Calculated properties

| compound | system | theory | remark | indium-115 quadrupolar coupling C_Q [MHz] |
|---|---|---|---|---|
| amorphous InGaZnO4 of low density (5.24 g/cm³) | In atom (bonded to 5 O at 2.05 to 2.35 Å), defect-free, quenched sample 3 | LAK on r²SCAN geometries | such values missed their lab check, which had only other elements; a learned potential made the glass | 111 |